| crystal | theory | remark | reaction energy with each species adsorbed separately [eV] |
|---|---|---|---|
| ring cleavage of surface-bound cyclo[CCCCHCHCH] to give the open-chain species CCHCHCHCC* on Mo(321) | RPBE//rev-vdW-DF2 | not checked against measurements | -0.90 |
| the reaction CHC(C)C* → CCC* + CH* on Ru(10-15) | RPBE//rev-vdW-DF2 | not checked against measurements | -0.79 |